Computed values

With r2SCAN, we obtain for the (100) surface plane of Au2Cu8Si (C2/m) (d_slab = 19.0 Å) a mean distance to the closest neighbouring atom of 2.487 Å, a slab thickness between the outermost nuclei of 18.25 Å and a smallest interatomic separation of 2.381 Å.